{"formula": "La3PtAg2", "sg": "Cmmm", "xc": "r2SCAN", "resistivity times mean free path along worst axis [×10⁻¹⁶ Ω m²]": 21.5}
{"formula": "CsTlSO4", "sg": "Cmcm", "xc": "r2SCAN", "energy above hull [meV/atom]": 33, "cohesive energy [eV/atom]": 4.12, "density [g/cm³]": 5.21, "formation energy with spin-orbit coupling [eV/atom]": -1.650}
{"formula": "Sc6NiSe2", "sg": "P-62m", "xc": "r2SCAN", "shear modulus [GPa]": 41.8, "Young's modulus [GPa]": 107, "Poisson ratio": 0.28, "density [g/cm³]": 4.58, "hydrostatic bulk modulus [GPa]": 81.0, "universal anisotropy index": 0.80}
{"formula": "Ba2Mg6Zn3 intermetallic", "sg": "P-62m", "xc": "r2SCAN", "volume [Å³ per atom]": 27.6}
{"formula": "Y2Ni4CuGa3 intermetallic", "sg": "P-4m2", "xc": "r2SCAN", "nearest neighbours (Ni–Ga) [Å]": 2.38, "nearest neighbours (Ni–Cu) [Å]": 2.42, "nearest neighbours (Y–Ni) [Å]": 2.93}
{"formula": "Sc4Co3Sb4 (scandium cobalt antimonide)", "sg": "Pm", "xc": "r2SCAN", "mean Bader basin volume (Sc) [Å³]": 11.8, "mean Bader basin volume (Co) [Å³]": 15.5, "mean Bader basin volume (Sb) [Å³]": 30.5}
{"formula": "Cu2MgSe2 (copper magnesium selenide)", "sg": "P2_1", "xc": "r2SCAN", "nearest neighbours (Cu–Se) [Å]": 2.36, "nearest neighbours (Mg–Se) [Å]": 2.55}
{"formula": "MgBi2 intermetallic", "sg": "C2/m", "xc": "r²SCAN+rVV10", "bulk modulus [GPa]": 35}
{"formula": "MgS (magnesium sulfide)", "sg": "R3m", "xc": "HSE06", "calculated least direct gap [eV]": 4.52, "calculated band gap with spin-orbit coupling [eV]": 4.50}
{"formula": "Sc3AsSe", "sg": "P2_1/m", "xc": "r2SCAN", "bulk modulus [GPa]": 78}
{"formula": "PdInSn2 intermetallic", "sg": "P2_1/m", "case": "Mössbauer hyperfine parameters of 119Sn", "xc": "r2SCAN", "isomer shift against CaSnO3 or SnO2 (Sn) [mm/s]": 2.46, "quadrupole splitting (Sn) [mm/s]": 0.54, "field gradient Vzz (Sn) [×10²¹ V/m²]": -5.71, "field gradient's asymmetry (Sn)": 0.96}
{"formula": "CeFeSi2 (cerium iron silicide)", "sg": "P-1", "xc": "r2SCAN", "states at the Fermi level [per eV per atom]": 0.67}